DFT results

With MACE-MPA-0 (machine-learned potential), we obtain for Al1 Cd1 Ga1 Ti1 [Pmmm, #47] ((1+1) SL) a bulk elastic modulus of 99 GPa.

Measurements on Ni0.75Au0.25 (alloy, Fm-3m) find a saturation moment per atom of 0.32 μB (quenched solid solution, from saturation magnetisation extrapolated to 0 K). Calculations on Au1 Ni3 [C2/m, #12] with LDA yield a total magnetic moment per atom of 0.40 μB/atom.